Task: estimate the ωB97M-V/SMD//B3LYP-D4 result for the intermediate in the aqueous cleavage of the Si-O bond of Si(CH3)2F-OSiH3 (a cluster model of a low-k organosilicate) by H3PO4 (3 further explicit waters, etchant at 1 mol/L, associative path; at this point: adduct).
Answer: bond order (Wiberg) of the Si–O linkage to the departing fragment 0.64, IAO-derived charge of the silicon center 1.70 e and partial charge on the leaving oxygen from intrinsic atomic orbital analysis -0.98 e

Q: What does rev-vdW-DF2 give for AlF$_3$ adsorbed on the Al/Rh-terminated RhAl(110) surface (remark: this method missed its lab check)?
A: The binding energy to the surface (negative if bound) is -2.02 eV and the E$_f$ [reference phases: Al(s), HF(g), H$_2$(g)] is -5.74 eV.